Simulation summary

## AgCrZrS4 in P2/m
GGA-PBEsol results
maximum spin magnetic moment on a single atom: 2.812 μB

## Mg2VF8 in I-42m
r2SCAN meta-GGA results
maximum spin magnetic moment on a single atom: 0.990 μB

## MnSe in R-3m, in the MnS lattice
r2SCAN meta-GGA results
maximum spin magnetic moment on a single atom: 4.120 μB

## ordered CsNiCl1.5I1.5 in Cm, +1% strain applied along the [001] axis
HSE06 hybrid DFT results
maximum spin magnetic moment on a single atom: 1.601 μB

## K2CoI4 in P2_1/m, under biaxial strain of +1.6% in the (001) plane, other dimensions fixed
optB88-vdW results
maximum spin magnetic moment on a single atom: 2.335 μB

## MnCl2 in C2/m
r²SCAN0 results
maximum spin magnetic moment on a single atom: 4.595 μB

## Mn3CoF8 in P-4
r2SCAN meta-GGA results
maximum spin magnetic moment on a single atom: 4.640 μB

## Ni5ReO8 in Cm
r2SCAN meta-GGA results
maximum spin magnetic moment on a single atom: 1.660 μB